First-principles data

compound; space group; case; functional; energy measured from that of the Pmm2 ordering with an unlike-pair fraction of 100% [meV/atom]
ordered Mg0.5Zn0.5CuO2; Pmm2; Pmm2-ordered, unlike-pair fraction 67%; SevenNet-l3i5 (machine-learned potential); 24.18